DFT results

| Compound | Space group | System | expt. | Method | Remark | K_0 [GPa] |
|---|---|---|---|---|---|---|
| zinc-blende AlP | F-43m | - | bulk modulus = 95 GPa | SevenNet-l3i5 (machine-learned potential) | - | 86 |
| In4AsP3 | Cc | - | - | GFN1-xTB (tight binding) | - | 64 |
| greenockite (CdS) | - | - | bulk modulus = 62.7 GPa (greenockite, single crystal, 298 K, adiabatic) | PBE+D3 | - | 59 |
| trigonal Se | - | - | bulk modulus = 9.1 GPa (hexagonal, 298 K) | DFT (PBE) | - | 11 |
| tetragonal CoFe₄Ni₂Pd | P4/mmm, No. 123 | - | - | EAM (force field) | doubtful: it relaxed to a cell whose proportions differ from the given one's by over 8% | 159 |
| rock-salt InN | - | - | bulk modulus = 163 GPa (rock-salt, high-pressure phase, zero-pressure value, energy-dispersive XRD) | GFN1-xTB (tight binding) | - | 126 |
| monoclinic Mg₅O₆Sn | Cm, No. 8 | - | - | SevenNet-0 (machine-learned potential) | - | 74 |
| LaIn3 | Pm-3m | - | - | MACE-MPA-0 (machine-learned potential) | - | 48 |
| Bi3Sb5 | R3m | - | - | DFT (PBE) | - | 33 |
| Ga2PAs | Pmn21 | on the lattice of In2PAs | - | DFT (PBEsol) | - | 21 |
| rhombohedral BiKO₂ | R3̄m, No. 166 | - | - | PBE+D3(BJ) | - | 71 |
| rhombohedral Ge₃Ir₄Si | R3, No. 146 | - | - | DFT (r2SCAN) | - | 231 |